First-principles data

At the r2SCAN meta-GGA level, Mg2Ir3Zn6 (space group C2/m) shows a spectral extent of optical hyperbolicity of 0.00 eV and an avg. Im ε_inter for λ from 800 to 2500 nm of 33.
At the r2SCAN meta-GGA level, LaPdGeSi (space group Cmcm) shows a spectral extent of optical hyperbolicity of 0.00 eV and an avg. Im ε_inter for λ from 800 to 2500 nm of 24.
At the r2SCAN+U level, tetragonal perovskite SrCrO3 shows a spectral extent of optical hyperbolicity of 0.72 eV and an avg. Im ε_inter for λ from 800 to 2500 nm of 1.5.
At the r2SCAN meta-GGA level, AgGa8Al5 (space group I-4) shows a spectral extent of optical hyperbolicity of 0.00 eV and an avg. Im ε_inter for λ from 800 to 2500 nm of 105.
According to r2SCAN+rVV10, BaSbAs (space group Amm2) has a spectral extent of optical hyperbolicity of 0.12 eV and an avg. Im ε_inter for λ from 800 to 2500 nm of 26.
According to r2SCAN meta-GGA, Sc5Cu2Al4 (space group Pbam) has a spectral extent of optical hyperbolicity of 0.00 eV and an avg. Im ε_inter for λ from 800 to 2500 nm of 36.
At the r2SCAN meta-GGA level, Ca2Cu15Ag2 (space group R-3m) shows a spectral extent of optical hyperbolicity of 0.00 eV and an avg. Im ε_inter for λ from 800 to 2500 nm of 30.
At the r2SCAN meta-GGA level, Pt4Ge2Bi3 (space group C2/m) shows a spectral extent of optical hyperbolicity of 0.00 eV and an avg. Im ε_inter for λ from 800 to 2500 nm of 47.
At the r2SCAN meta-GGA level, In8Bi (space group I4/mmm) shows a spectral extent of optical hyperbolicity of 0.00 eV and an avg. Im ε_inter for λ from 800 to 2500 nm of 63.
According to r2SCAN meta-GGA, Y3RuRh2 (space group Cmmm) has a spectral extent of optical hyperbolicity of 0.00 eV and an avg. Im ε_inter for λ from 800 to 2500 nm of 32.
At the r2SCAN meta-GGA level, Ca3ScZn4 (space group P4/mmm) shows a spectral extent of optical hyperbolicity of 0.00 eV and an avg. Im ε_inter for λ from 800 to 2500 nm of 28.
According to r2SCAN meta-GGA, Ti10PtSb5 (space group I422) has a spectral extent of optical hyperbolicity of 0.00 eV and an avg. Im ε_inter for λ from 800 to 2500 nm of 43.